Simulation summary

## gas-phase dissociative electron attachment e⁻ + Nb(NMe2)5 → Nb(NMe2)4 + NMe2⁻
ωB97M-V//ωB97X-D3(BJ) results
remark: not checked against measurements
thermochemical threshold E_th(0 K): 1.60 eV

## gas-phase dissociative ionization e⁻ + Cu(acac)(SMe2) → Cu(acac) + Me2S⁺ + 2 e⁻, acac: acetylacetonato
B2GP-PLYP-D3(BJ)//ωB97X-D3(BJ) results
remark: not checked against measurements
thermochemical threshold E_th(0 K): 9.90 eV

## the gas-phase dissociative electron attachment e⁻ + ZrCpF → ZrCp + F⁻
B2GP-PLYP-D3(BJ)//ωB97X-D3(BJ) results
remark: not checked against measurements; a ground state's spin is unsure
thermochemical threshold E_th(0 K): 3.69 eV

## gas-phase dissociative ionization e⁻ + Sn(tBu) → Sn + tBu⁺ + 2 e⁻
r²SCAN-D4//ωB97X-D3(BJ) results
remark: not checked against measurements; an atom's spin-orbit lowering may be too small
thermochemical threshold E_th(0 K): 8.34 eV